DFT results

cubic Rb$_4$Mg$_3$VF$_{12}$ in #229
functional: r²SCAN+U
separation of the two highest valence bands in the VBM spin channel: 0.00 eV

KEuFeH6 in F-43m
functional: r²SCAN
size of the Eu NMR quadrupolar coupling C$_Q$: 119 MHz
highest pure quadrupole resonance frequency of europium: 35.7 MHz
V$_{zz}$ at the Fe nucleus: 10.3 ×10²¹ V/m²
η$_Q$(Fe): 0.00
V$_{zz}$ at the H nucleus: 0.84 ×10²¹ V/m²
η$_Q$(H): 0.19

triclinic MnFe(BO$_3$)$_2$ in #2
functional: r²SCAN+U
hole mass 28° off the (010) normal: 0.68 mₑ
effective mass of holes at an angle of 14° to [110]: 1.8 mₑ
effective hole mass along a direction tilted 9° from the c axis: 2.7 mₑ

monoclinic Li$_3$ScI$_6$ in #5
functional: r²SCAN shifted to the HSE06 gap+SOC
energy at which direct absorption first reaches 1 per micrometre: 3.17 eV
calculated absorption onset energy minus bandgap: 0.14 eV
energy at which direct absorption first reaches 10 per micrometre: 3.39 eV
direct optical absorption coefficient α at λ = 589 nm: 0.00 per μm
ideal PCE at 0.5 μm absorber thickness (direct transitions only): 2.8 %

monoclinic C$_{14}$H$_{12}$B$_2$O$_4$ in #14
functional: HSE06
calculated minimum direct band gap: 3.41 eV
calculated SOC-corrected band gap: 3.24 eV

PrCdAsO in P4/nmm
functional: r²SCAN
nearest-neighbour bond length d(Pr–O): 2.39 Å
nearest-neighbour bond length d(Cd–As): 2.76 Å

W5Si3-type Cr$_5$Si$_3$
functional: r²SCAN
DOS at E$_F$: 0.53 per eV per atom

K3WO(SH)S3 in Pmn21
functional: r²SCAN+rVV10
SOC-corrected cohesive energy: 4.13 eV per atom

triclinic C$_{11}$H$_9$FN$_2$O$_2$ in #2
functional: r²SCAN+rVV10
shear elastic modulus: 7.3 GPa
Young's modulus E: 19.0 GPa
Poisson ratio: 0.30
theoretical density: 1.58 g/cm³
bulk modulus B: 15.2 GPa
universal anisotropy factor A$_U$: 3.0

NaNi2RuO6 in R3
functional: HSE06
calculated band gap: 1.95 eV

rhombohedral SrB$_2$TeO$_6$ in #148
functional: r²SCAN
calculated minimum direct band gap: 3.29 eV
calculated SOC-corrected band gap: 3.18 eV

tetragonal SrMg$_2$Cu$_4$ in #140
functional: r²SCAN
size of the Mg NMR quadrupolar coupling C$_Q$: 6.79 MHz
highest pure quadrupole resonance frequency of magnesium: 1.92 MHz
V$_{zz}$ at the Cu nucleus: -3.44 ×10²¹ V/m²
η$_Q$(Cu): 0.21
size of the Cu NMR quadrupolar coupling C$_Q$: 18.3 MHz
highest pure quadrupole resonance frequency of copper: 9.22 MHz